Calculations on Ir1 Sb1 Sr1 (space group Pnma) with r2SCAN+rVV10 yield a ρ_calc of 9.62 g/cm³, a decomposition energy ΔEd (compound minus competing phases) of 128 meV atom⁻¹, a cohesive energy per atom of 4.78 eV per atom and an electronic density of states at the Fermi level N(EF) of 0.53 per eV per atom.
Calculations on 3R-ZrCl2 with r2SCAN+rVV10 yield a ρ_calc of 4.19 g/cm³, a decomposition energy ΔEd (compound minus competing phases) of -103 meV atom⁻¹ and a cohesive energy per atom of 4.91 eV per atom.
Calculations on B1 F5 Ni1 (space group P4/n) with r2SCAN+U yield a ρ_calc of 3.60 g/cm³ and a decomposition energy ΔEd (compound minus competing phases) of -9 meV atom⁻¹.
With r²SCAN, we obtain for Ba1 Hg1 Pt8 Si8 (space group P1) a ρ_calc of 10.80 g/cm³, a decomposition energy ΔEd (compound minus competing phases) of 15 meV atom⁻¹, a cohesive energy per atom of 5.47 eV per atom and an electronic density of states at the Fermi level N(EF) of 0.14 per eV per atom.
Calculations on Ga2 Hf1 Zn1 (space group P42/mmc) with r²SCAN yield a ρ_calc of 9.85 g/cm³, a decomposition energy ΔEd (compound minus competing phases) of -6 meV atom⁻¹, a cohesive energy per atom of 3.80 eV per atom and an electronic density of states at the Fermi level N(EF) of 0.23 per eV per atom.
Calculations on As16 Bi1 Ga15 (space group I-43m) with r²SCAN yield a ρ_calc of 5.41 g/cm³ and a cohesive energy per atom of 3.21 eV per atom.
Calculations on CsBa4Ge5 (space group Cmcm) with r2SCAN+rVV10 yield a ρ_calc of 5.17 g/cm³, a decomposition energy ΔEd (compound minus competing phases) of 35 meV atom⁻¹, a cohesive energy per atom of 3.63 eV per atom and an electronic density of states at the Fermi level N(EF) of 0.30 per eV per atom.
With r2SCAN+D4, we obtain for ordered W6PoSe5.5S5.5 (space group P3) a ρ_calc of 8.72 g/cm³ and a decomposition energy ΔEd (compound minus competing phases) of 44 meV atom⁻¹.
Calculations on Ba1 F6 Ge1 (space group R-3m) with r2SCAN+rVV10 yield a ρ_calc of 4.97 g/cm³, a decomposition energy ΔEd (compound minus competing phases) of -125 meV atom⁻¹ and a cohesive energy per atom of 4.87 eV per atom. Experimentally, it has a density of 4.56 g/cm³.
With r²SCAN, we obtain for Pd5Ge4 (space group R-3) a ρ_calc of 9.62 g/cm³, a decomposition energy ΔEd (compound minus competing phases) of 115 meV atom⁻¹, a cohesive energy per atom of 4.34 eV per atom and an electronic density of states at the Fermi level N(EF) of 0.35 per eV per atom.
With r²SCAN, we obtain for CoRh6Pd (space group Fm-3m) a ρ_calc of 11.86 g/cm³, a cohesive energy per atom of 5.12 eV per atom and an electronic density of states at the Fermi level N(EF) of 1.10 per eV per atom.
With r²SCAN, we obtain for Ga1 Pd2 Sn3 (space group R-3m) a ρ_calc of 8.28 g/cm³, a decomposition energy ΔEd (compound minus competing phases) of 43 meV atom⁻¹, a cohesive energy per atom of 3.81 eV per atom and an electronic density of states at the Fermi level N(EF) of 0.38 per eV per atom.
Calculations on Mg3 O13 Sn5 (space group P-1) with BEEF-vdW yield a ρ_calc of 5.64 g/cm³ and a decomposition energy ΔEd (compound minus competing phases) of 45 meV atom⁻¹.
With r²SCAN, we obtain for Cu1 La1 Si1 (space group P63/mmc) a ρ_calc of 5.93 g/cm³, a decomposition energy ΔEd (compound minus competing phases) of -41 meV atom⁻¹, a cohesive energy per atom of 4.83 eV per atom and an electronic density of states at the Fermi level N(EF) of 0.30 per eV per atom.
With r²SCAN, we obtain for As2 Ca1 Ni4 (space group P42/mnm) a ρ_calc of 7.24 g/cm³, a decomposition energy ΔEd (compound minus competing phases) of 16 meV atom⁻¹, a cohesive energy per atom of 4.30 eV per atom and an electronic density of states at the Fermi level N(EF) of 0.70 per eV per atom.
Calculations on Al5 I1 Li1 Sb5 (space group R3m) with r2SCAN+rVV10 yield a ρ_calc of 4.20 g/cm³, a decomposition energy ΔEd (compound minus competing phases) of 63 meV atom⁻¹ and a cohesive energy per atom of 3.34 eV per atom.